DFT results

r2SCAN + T-matrix and Boltzmann transport gives carbon-site tantalum in β-silicon carbide (off-centre Ta configuration with q = +1, phonon–electron scattering omitted) (remark: this method missed its lab check on dopants that give free carriers; the defect's scattering is probably a little low; may not be converged in the phonon mesh; rough, as it's largely extrapolated to long waves) a lattice thermal conductivity at 300 K for a defect concentration of 1 × 10²¹ cm⁻³ of 36.9 W m⁻¹ K⁻¹.